Calculated properties

PET-OMat-S (machine-learned potential) gives ordered Sn0.25Si0.75 [No. 164] (-1.5% biaxial strain in the (10-10) plane) (remark: without LO-TO splitting) a top zone-centre optical mode of 472 cm-1. DFT (PBE) gives ZrWC2 [No. 25] a compression modulus of 257 GPa. WC gives YNbSi4 [No. 139] a calculated energy gap of 0.00 eV. PET-OMAD-S+D3(BJ) (machine-learned potential) predicts that Tl3Ga3Se5Te [No. 8] has a mean atomic volume of 26.4 Å3/atom. DFT (r2SCAN) predicts that CaYVO4 [No. 63] has a largest atomic spin magnetic moment of 1.670 Bohr magnetons. hybrid DFT (HSE06) gives InAl2As3 [P3m1] a calculated energy gap of 1.69 eV. SCAN gives Sn4S7Se [Pm] (remark: doubtful: it includes the strain energy of another functional's geometry) a formation enthalpy of -0.45 eV/atom. PET-OMat-S (machine-learned potential) predicts that ordered W0.25Mo0.75N [No. 164] has a lowest ω_opt(Γ) (< 0 if imaginary) of 88.79 cm-1.